First-principles data

Crystal	System	Theory	Remark	Energy of the initial state with respect to the neutral site plus free HF [eV]
an O vacancy near the interface of SiO2 on Si0.5Ge0.5(001) strained to Si	5.7 Å into the amorphous SiO2 from interface 1, total charge 0, reaction: Si-Si + HF → Si-F + H-Si	DFT-HSE06	one path at one site in one model; the reactants have a lower arrangement; not checked against measurements	0.17